{"compound": "Sr2CdPSb", "space_group": "Cmc21", "method": "HSE06", "theoretical smallest direct gap [eV]": 1.003}
{"compound": "GaAl2B2N5", "space_group": "R3m, #160", "system": "-1.5% (0001) biaxial strain", "method": "PBEsol", "remark": "doubtful", "lattice thermal conductivity along the c axis at 300 K [W/(m K)]": 15.76}
{"compound": "Au3ZnAl2", "space_group": "P4/mmm, #123", "method": "HSE06", "volume [Å³ per atom]": 16.0}
{"compound": "NaCd2InSe4", "space_group": "I-42m, #121", "method": "r2SCAN+D4", "electron effective mass [electron masses]": 0.15}
{"compound": "TaCr2N", "space_group": "Cmmm", "method": "MACE-MPA-0 (machine-learned potential)", "lowest optical phonon at the zone centre (negative if imaginary) [cm⁻¹]": 134.1}
{"compound": "MgHf2C", "space_group": "R3m, #160", "method": "HSE06", "density of states within about 0.2 eV of the Fermi level [states/eV per atom]": 0.457, "mean Fermi velocity [10⁵ m/s]": 4.530}
{"compound": "LaYMo2N6", "space_group": "Pm, #6", "system": "uniaxial strain ε = +1.2% along [001]", "method": "MACE-MPA-0+D3(BJ) (machine-learned potential)", "volume [Å³ per atom]": 15.6}
{"compound": "AlIn3NP3", "space_group": "Cm, #8", "system": "sheared by +3.6% between the [100] and [010] axes", "method": "r2SCAN+SOC", "remark": "doubtful: the gap is so narrow that the bands may be crossed or inverted", "theoretical band gap [eV]": 0.10}
{"compound": "CuS", "space_group": "P4_2/mmc, #131", "method": "HSE06", "density of states within about 0.4 eV of the Fermi level [states/eV per atom]": 0.333, "highest zone-centre vibration of the computed cell [cm⁻¹]": 312.5}
{"compound": "LaHS2", "space_group": "P2_1/m, #11", "system": "uniaxial strain ε = -2% along [100]", "method": "HSE06", "lattice constant a [Å]": 5.443, "lattice constant b [Å]": 4.534, "lattice constant c [Å]": 7.603, "density [g/cm³]": 3.804, "mean distance to the nearest neighbour [Å]": 2.097, "shortest distance from H to its first shell of neighbours [Å]": 1.341}
{"compound": "SnSiGe2", "space_group": "R3m, #160", "system": "+1.5% (0001) biaxial strain", "method": "GFN1-xTB (tight binding)", "energy relative to the unstrained cell [meV/atom]": 4.075, "mean in-plane stress, positive in tension [GPa]": 1.710}
{"compound": "La2MoWN6", "space_group": "Pm", "method": "HSE06", "theoretical band gap [eV]": 1.35}
{"compound": "RbNaH2Cl4", "space_group": "I422", "method": "mTASK", "electron effective mass [electron masses]": 1.64}
{"compound": "TiNbNi2Zn2", "space_group": "P-3m1, #164", "system": "uniaxial strain ε = +2% along [1-100]", "method": "r2SCAN", "theoretical band gap [eV]": 0.00}
{"compound": "WMo2VC4", "space_group": "Pmm2", "method": "PBEsol", "theoretical band gap [eV]": 0.00}
{"compound": "VMo2CrO6", "space_group": "R3, #146", "method": "MS1", "theoretical band gap [eV]": 0.00}
{"compound": "La4Mg3Ga", "space_group": "R-3m", "method": "PET-OMAD-S (machine-learned potential)", "remark": "without LO-TO splitting", "highest zone-center phonon [cm⁻¹]": 200}
{"compound": "HfNbSi", "space_group": "Ima2, #46", "method": "r2SCAN", "formation energy [eV per atom]": -0.72}
{"compound": "InAu5Al", "space_group": "P4/mmm", "method": "r2SCAN", "volume [Å³ per atom]": 18.4}
{"compound": "Ba2ZnCd3Ge4", "space_group": "C222, #21", "method": "vdW-DF3-opt1", "volume [Å³ per atom]": 23.7}
{"compound": "Mg2GeO4", "space_group": "I-42m, #121", "method": "rigid-ion Morse (force field)", "remark": "doubtful: it relaxed to a cell whose proportions differ from the given one's by over 8%", "shear modulus (Hill average) [GPa]": 20.13, "Young's modulus (Hill average) [GPa]": 55.97, "elastic constant C11 [GPa]": 86.89, "elastic constant C12 [GPa]": 77.00, "elastic constant C13 [GPa]": 87.95, "elastic constant C33 [GPa]": 120.4, "experimental value": "Mg2GeO4 (spinel, Fd-3m): shear modulus = 110 GPa (single crystal, 298 K)"}
{"compound": "InP", "space_group": "P6_3/mmc, #194", "method": "vdW-DF3-opt2", "theoretical band gap [eV]": 0.00, "experimental value": "InP (sphalerite, F-43m): band gap = 1.3 eV"}
{"compound": "SrSbO3", "space_group": "R-3, #148", "method": "PBEsol", "volume [Å³ per atom]": 14.3}
{"compound": "Ti2ZnN", "space_group": "P63/mmc", "system": "+1% biaxial strain in the (0001) plane", "method": "PBEsol", "theoretical band gap [eV]": 0.00}